Simulation summary

We ran r²SCAN with HSE06 band edges on the H interstitial in Hg$_{2}$P$_{3}$Cl (C2/c, no. 15) (at the chemical potential limit most favorable to the defect) and found that its formation energy at the VBM for charge state +1 is 0.12 eV and its formation energy at the VBM for charge state -1 is 3.09 eV. We ran DFT (r2SCAN) on the (10$\bar{1}$0) facet of BaGaBO$_{3}$F$_{2}$ (P6$_{3}$/m, no. 176) (half a plane of Ba termination above O) and found that its calculated surface gap is 4.67 eV. When the (001) facet of CdAg$_{2}$GeTe$_{2}$Se$_{2}$ (C2, no. 5) (half a plane of Cd termination above Te, from the bulk band edges) is calculated with hybrid DFT (HSE06), the conduction band minimum below the vacuum level is 4.75 eV. We ran hybrid DFT (HSE06) on a S self-interstitial in cinnabar (HgS) and found that its charge-state transition level (+2/0) referenced to the VBM is 0.76 eV and its charge-state transition level (+2/0) under the CBM is 1.54 eV.